| Formula | Space group | Method | Electronic density of states near the Fermi level (within about 0.4 eV) [states/eV per atom] |
|---|---|---|---|
| Sc6Ru5Ge | Immm | DFT-PBEsol | 0.457 |